isolated slab with 6 metal-atom layers built from bulk ferroelectric Pca21 ZrO2 in the (001) orientation, polar axis c, 1×2 cell, with 2 × (OH⁻ added on the positive face and H⁺ added on the negative face), doped with 2 Lu for Zr and 1 O vacancy per 53 Å² cell, dopants in the outermost cation layer at the polarization's positive face | one-shot HSE06 on r2SCAN+rVV10 orbitals and geometries (remark: not checked against measurements; sensitive to the arrangement of H; the k-mesh can miss a band edge; 4f levels left out) | ionization potential (IP) on the positive-polarization side: 7.72 eV | ionization potential of the negatively polarized surface: 6.22 eV | electron affinity (positive polarization face): 2.80 eV | E_vac − E_CBM at the negative polar face: 1.30 eV | theoretical band-gap energy (counting any surface states): 4.92 eV
a free-standing (100) film of 8 cation layers cut from tetragonal (P42/nmc) HfO2, indexed on a 3.6 × 3.6 × 5.2 Å cell, with 1 × (O replaced by 2 F) on each face per 37 Å² cell | one-shot HSE06 on r2SCAN+rVV10 orbitals and geometries (remark: not checked against measurements; it may have no barrier to the lower form; only metastable; the k-mesh can miss a band edge) | energy from the valence band maximum to the vacuum level (average of both surfaces): 9.01 eV | depth of the conduction band minimum below the vacuum level, averaged over both faces: 2.92 eV